{"formula": "LiMgFeO3", "sg": "C2", "case": "neutral iron monovacancy (V_Fe), 36-atom supercell, referenced to the pure elements", "xc": "r²SCAN+rVV10", "formation enthalpy [eV]": 4.3}
{"formula": "HfZrTiTe6", "sg": "P3m1", "case": "neutral tellurium monovacancy (V_Te) (site 1 of 6), 36-atom supercell, referenced to the pure elements", "xc": "HSE06+D3(BJ)", "remark": "doubtful: it includes the strain energy of another functional's geometry", "formation enthalpy [eV]": 3.8}
{"formula": "La2CrIr3P4", "sg": "P-4m2", "case": "neutral La vacancy, 30-atom cell, from the pure elements", "xc": "PET-OMat-S (machine-learned potential)", "remark": "not the ground state", "formation enthalpy [eV]": 4.4}
{"formula": "La4InCl5", "sg": "C2/m", "case": "neutral lanthanum monovacancy (V_La) (next to 5 Cl and 1 In), 30-atom supercell, referenced to the pure elements", "xc": "r²SCAN+SOC", "remark": "doubtful: it includes the strain energy of another functional's geometry", "formation enthalpy [eV]": 1.0}
{"formula": "NbTi2Mo2S10", "sg": "Cm", "case": "neutral titanium monovacancy (V_Ti) (site 2 of 2), 30-atom supercell, referenced to the pure elements", "xc": "PET-OMAD-S (machine-learned potential)", "remark": "doubtful: it includes the strain energy of another functional's geometry", "formation enthalpy [eV]": 5.7}
{"formula": "Fe13Co3", "sg": "P4/mmm", "case": "neutral cobalt monovacancy (V_Co) (site 1 of 3), supercell of 32 atoms, under cobalt-rich conditions", "xc": "PET-OMat-S (machine-learned potential)", "formation enthalpy [eV]": 2.3}
{"formula": "Pd5SnGe", "sg": "P4/mmm", "case": "neutral palladium on the tin site (Pd_Sn), 28-atom supercell, referenced to the pure elements", "xc": "GGA-PBEsol", "formation enthalpy [eV]": 2.2}
{"formula": "Mo4SSe6Te", "sg": "P3m1", "case": "neutral tellurium self-interstitial (Te_i), 48-atom supercell, referenced to the pure elements", "xc": "r²SCAN-L", "remark": "doubtful: it includes the strain energy of another functional's geometry", "formation enthalpy [eV]": 3.4}
{"formula": "HfTiAl2", "sg": "P4/mmm", "case": "neutral aluminum on the titanium site (Al_Ti), 32-atom supercell, referenced to the pure elements", "xc": "GGA-PBEsol", "formation enthalpy [eV]": -0.1}
{"formula": "MgLa2YO", "sg": "P4/mmm", "case": "neutral magnesium monovacancy (V_Mg), 40-atom supercell, referenced to the pure elements", "xc": "DFT-LDA", "remark": "doubtful: it includes the strain energy of another functional's geometry", "formation enthalpy [eV]": 2.1}
{"formula": "Ca2Pt3CuAs4", "sg": "P-4m2", "case": "neutral As vacancy (site 3 of 3), 30-atom cell, from the pure elements", "xc": "PET-OMat-S (machine-learned potential)", "formation enthalpy [eV]": 2.1}
{"formula": "Ge5Si2C", "sg": "Pm", "case": "neutral Ge-on-C antisite, 32-atom cell, from the pure elements", "xc": "GGA-PBEsol", "formation enthalpy [eV]": -2.4}
{"formula": "Mg3PdCu", "sg": "Cmcm", "case": "neutral copper on the magnesium site (Cu_Mg) (site 2 of 3), 30-atom supercell, referenced to the pure elements", "xc": "OFR2", "remark": "doubtful: it includes the strain energy of another functional's geometry", "formation enthalpy [eV]": 0.7}
{"formula": "TiTa3Nb2C3", "sg": "P3m1", "case": "neutral tantalum on the niobium site (Ta_Nb) (site 1 of 2), 36-atom supercell, referenced to the pure elements", "xc": "MACE-MPA-0 (machine-learned potential)", "formation enthalpy [eV]": -0.2}
{"formula": "In3Ga3AlSb7", "sg": "P1", "case": "neutral aluminum self-interstitial (Al_i), 28-atom supercell, referenced to the pure elements", "xc": "r²SCAN", "remark": "doubtful", "formation enthalpy [eV]": 2.3}
{"formula": "BaCa2ZnSe4", "sg": "Cmcm", "case": "neutral calcium on the zinc site (Ca_Zn), 32-atom supercell, referenced to the pure elements", "xc": "r²SCAN", "formation enthalpy [eV]": -1.4}
{"formula": "Co2AgAl4", "sg": "R-3m", "case": "neutral silver monovacancy (V_Ag), 28-atom supercell, referenced to the pure elements", "xc": "PET-OMat-S (machine-learned potential)", "formation enthalpy [eV]": 0.6}
{"formula": "MnCo3Al4", "sg": "P4/mmm", "case": "neutral Mn-on-Co antisite (site 1 of 2), 32-atom cell, from the pure elements", "xc": "GGA-PBEsol", "formation enthalpy [eV]": 1.0}
{"formula": "CsKPdH4", "sg": "I-4m2", "case": "neutral Pd vacancy, 56-atom cell, from the pure elements", "xc": "r²SCAN", "formation enthalpy [eV]": 2.0}
{"formula": "InSb5Te9", "sg": "P1", "case": "neutral tellurium monovacancy (V_Te) (site 3 of 9), 30-atom supercell, referenced to the pure elements", "xc": "PET-OMat-S+D3(BJ) (machine-learned potential)", "formation enthalpy [eV]": 1.6}
{"formula": "α-SrGeP2O8", "case": "neutral phosphorus monovacancy (V_P), 48-atom supercell, referenced to the pure elements", "xc": "vdW-DF", "remark": "doubtful: it includes the strain energy of another functional's geometry", "formation enthalpy [eV]": 10.8}
{"formula": "Pb2Sn4Se5Te", "sg": "P3m1", "case": "neutral Se vacancy (site 4 of 5), 36-atom cell, from the pure elements", "xc": "AM05", "remark": "doubtful: it includes the strain energy of another functional's geometry", "formation enthalpy [eV]": 2.3}
{"formula": "RuAgBi2O6", "sg": "R3", "case": "neutral oxygen monovacancy (V_O) (site 1 of 2), 30-atom supercell, referenced to the pure elements", "xc": "SevenNet-0 (machine-learned potential)", "formation enthalpy [eV]": 2.3}
{"formula": "TiPt9Cu2", "sg": "P4/mmm", "case": "neutral platinum monovacancy (V_Pt) (site 3 of 4), 48-atom supercell, referenced to the pure elements", "xc": "r²SCAN", "formation enthalpy [eV]": 1.5}